[LAK on r2SCAN geometries] amorphous InGaZnO4 of low density (5.24 g/cm³), O atom (neighbours Zn at 1.81 Å (which has 3 O), Ga at 1.84 Å (4 O), In at 2.07 Å (4 O); 2.31 Å from the defect) at an O vacancy (charge +2; the missing O was bonded to 2 In and 2 Zn; nearest metals In at 2.4 Å, Zn at 2.4 Å, Zn at 2.5 Å, In at 2.7 Å and Ga at 3.4 Å) (remark: such values missed their lab check; a learned potential made the glass): ¹⁷O quadrupolar coupling constant C_Q = 5.73 MHz, asymmetry parameter η of the electric field gradient tensor = 0.14